## CaMnRhP₂ (calcium manganese rhodium phosphide) (I-4m2), (100) face, film thickness 3.9 Å
PBEsol+SOC results
work function φ: 3.55 eV

## Cu3Au-type Ir₃V, (311) face, film thickness 4.6 Å
r²SCAN results
D(E) averaged from about 0.2 eV below to about 0.2 eV above E_F: 1.011 states/eV per atom

## MnRuNiAl (F-43m)
r²SCAN results
lattice parameter a: 5.875 Å
density ρ: 7.915 g/cm^3
mean distance to the closest neighbouring atom: 2.544 Å
minimum interatomic distance: 2.544 Å

## Sc₅As₄Se (I4/m), neutral Sc monovacancy (VSc) (next to 5 As and 1 Se), 30 atoms/cell
r²SCAN results
average outward movement of the atoms coordinating the defect site: 0.023 Å
maximum host-atom displacement: 0.058 Å